{"formula": "MgCoGeO₄", "sg": "Imma, no. 74", "xc": "BLYP", "computed HOMO-LUMO gap [eV]": 0.673}